When the aqueous cleavage of the Zr-O bond of Zr(OH)3-OSi(OH)3 (a cluster model of a silicate of Zr) by acid hydrolysis with H3O⁺ (3 further explicit waters, etchant at 1 mol/L, hydrolysis) is calculated with ωB97M-V/SMD//B3LYP-D4 (remark: this method missed its lab check; includes the metal's uptake of water; the metal may hold too few waters; forms with a further bridge, which can be much lower, were left out), the electronic energy of the reactant complex relative to the separated reactants is -145.5 kJ/mol, the electronic energy of the transition state relative to the separated reactants (Zr-O breaks) is -83.9 kJ/mol and the electronic energy of the product complex relative to the separated reactants is -116.4 kJ/mol. We ran ωB97M-V/SMD//B3LYP-D4 on the aqueous etch step in which H2O, aided by ethylenediamine (en), breaks the Si-O bond of the SiO₂ model cluster SiF₃-OSi(OH)₃ (with 3 extra explicit water molecules and 1 M etchant, via an associative route) (remark: this method missed its lab check) and found that its electronic energy of the reactant complex relative to the separated reactants is -78.4 kJ/mol, its electronic energy of the first transition state relative to the separated reactants (Si-O forms) is -67.6 kJ/mol, its electronic energy of the first intermediate relative to the separated reactants (adduct) is -88.5 kJ/mol, its electronic energy of the second transition state relative to the separated reactants (2 H transfers) is -72.8 kJ/mol, its electronic energy of the second intermediate relative to the separated reactants (adduct) is -149.9 kJ/mol and its electronic energy of the third transition state relative to the separated reactants (Si-O forms and H transfer) is -106.6 kJ/mol. When Si-Br hydrolysis of SiH(SiH₃)₂-Br by H2O (halogen-etched Si cluster model, aqueous) (microsolvated by 3 additional waters, in pure water, associative channel) is calculated with ωB97M-V/SMD//B3LYP-D4 (remark: this method missed its lab check), the electronic energy of the reactant complex relative to the separated reactants is -25.4 kJ/mol, the electronic energy of the intermediate relative to the separated reactants (adduct) is -43.5 kJ/mol, the electronic energy of the second transition state relative to the separated reactants (Si-Br breaks and H transfer) is -35.6 kJ/mol and the electronic energy of the product complex relative to the separated reactants is -53.4 kJ/mol. We ran ωB97M-V/SMD//B3LYP-D4 on the aqueous cleavage of the Si-O bond of Si-OH at a corner of the cage Si4O6, whose other corners bear H (a cluster model of SiO2) by HF (with 3 extra explicit water molecules and 1 M etchant, via an associative route) (remark: this method missed its lab check) and found that its electronic energy of the reactant complex relative to the separated reactants is -27.3 kJ/mol, its electronic energy of the first transition state relative to the separated reactants (Si-F forms) is -12.9 kJ/mol, its electronic energy of the first intermediate relative to the separated reactants (adduct) is -43.1 kJ/mol, its electronic energy of the second transition state relative to the separated reactants (H transfer) is -27.2 kJ/mol, its electronic energy of the second intermediate relative to the separated reactants (adduct) is -41.7 kJ/mol and its electronic energy of the third transition state relative to the separated reactants (Si-O forms) is -23.4 kJ/mol.